First-principles data

Task: estimate the DFT-r2SCAN result for rhombohedral O₂₅P₆Si₅ (R3̄, rhombohedral).
Answer: ΔHf -2.60 eV per atom

Q: What does PET-MAD, by heating in classical dynamics give for rhombohedral CaF₆Sn (R3̄, rhombohedral) (temperature: 800)?
A: The Ts (first symmetry-changing transition of the MD-averaged structure, universal ML potential) is 325 K.

Q: What does DFT-HSE06 give for rhombohedral CNNaS (R3m, rhombohedral)?
A: The calculated direct gap Eg^dir is 5.35 eV, the ρ is 1.64 g/cm^3 and the ΔE vs. competing phases is 149 meV per atom.
Measurements on CNNaS (rhombic, Pnma) find a density of 1.73 g/cm³ (293 K).

Q: What does DFT-r2SCAN give for tetragonal AuFeSe₂ (I4̄2d, tetragonal)?
A: The mean atomic volume is 23.5 Å3/atom.